Simulation summary

thermal ALD of Ni on Ni(111) from Ni(tmeda)Cl2, then CH3CH2I, then H2, doses: 10 Pa for 2 s then 100 Pa for 10 s then 100 Pa for 10 s, with 5 s purges, tmeda: tetramethylethylenediamine
functional: a mean-field microkinetic model on rev-vdW-DF2 (worse than guessing on published processes)
remark: this model missed its lab check; the model has no sink for the precursor's carbon, so any that stays limits growth; no growth of Ni, with solid C favoured; that may be false, as this functional puts deposition too far uphill; not yet steady
net Ni growth per cycle at 100 °C: 0.014 atoms/nm²

NiSi-on-NiSi(111) thermal ALD (Ni/Si-terminated surface) with Ni(EtCp)2, SiCl4 and H2 dosed in that order, doses: 10 Pa for 2 s then 100 Pa for 10 s then 100 Pa for 10 s, with 5 s purges
functional: a mean-field microkinetic model on optB88-vdW//rev-vdW-DF2 (worse than guessing on published processes)
remark: this model missed its lab check; growth from the precursor alone may be false; the model has no sink for the precursor's carbon, so any that stays limits growth; unlimited, CVD-like growth from an endless supply of gas, off the film's composition, with solid C favoured
net Ni growth per cycle at 300 °C: 0.24 atoms/nm²
net Si growth per cycle at 300 °C: 0.00 atoms/nm²
net Ni growth per cycle at 400 °C: 8.7 atoms/nm²
net Si growth per cycle at 400 °C: 0.00 atoms/nm²